Calculations on B<sub>Si</sub>–Ge<sub>Si</sub> in alpha-quartz silicon dioxide (space group P3<sub>2</sub>21) (charge -1) with r2SCAN yield a q<sub>Bader</sub>(O) for one atom 4.3 Å from the defect center of -1.63 e and a q<sub>Bader</sub>(Si) for one atom 4.4 Å from the defect center of 3.25 e.

With r2SCAN, we obtain for C<sub>Al</sub>–Ga<sub>Al</sub> in α-aluminum oxide (space group R-3c) (charge +1) a partial charge q from Bader analysis of one O atom 2.7 Å away from the defect center, the higher in signed value of 2 types there of -1.39 e, a q<sub>Bader</sub>(O) for one atom 2.8 Å from the defect center of -1.61 e, a q<sub>Bader</sub>(Al) for one atom 2.9 Å from the defect center of 2.52 e, a q<sub>Bader</sub>(Al) for one atom 3.0 Å from the defect center of 2.52 e, a q<sub>Bader</sub>(O) for one atom 3.1 Å from the defect center of -1.68 e and a q<sub>Bader</sub>(O) for one atom 3.2 Å from the defect center of -1.65 e.

With r²SCAN on r²SCAN+rVV10 geometries, we obtain for an O atom (bonded to C and Hf) of intact adsorbed Hf(OMe)4 on hydroxylated (-111) face of monoclinic-phase HfO<sub>2</sub> bearing 2.3 terminal and 2.3 bridging OH groups per square nanometer (coverage 0.76 per nm²) (remark: a bond of the surface opens) a ground-state partial charge on O from Bader analysis of -1.23 e, a Bader charge of O with the core hole (hole charge included) of -0.70 e and an adsorbate's uptake of Bader electrons in response to core ionisation (overstates the charge transfer) of 0.20.

Calculations on Al<sub>Ga</sub>–Mg<sub>Zn</sub> in InGaZnO<sub>4</sub> (IGZO) (space group P2/m) (Ga and Zn ordered in rows, charge 0) with r2SCAN yield a q<sub>Bader</sub>(O) for one atom 0.9 Å from the defect center of -1.52 e, a q<sub>Bader</sub>(O) for one atom 2.4 Å from the defect center of -1.44 e, an average partial charge from Bader analysis of 2 oxygen atoms 2.5 Å away from the defect center of -1.39 e, a q<sub>Bader</sub>(Ga) for one atom 2.6 Å from the defect center of 1.92 e, a q<sub>Bader</sub>(O) for one atom 2.6 Å from the defect center of -1.35 e and an average partial charge from Bader analysis of 2 oxygen atoms 2.7 Å away from the defect center of -1.35 e.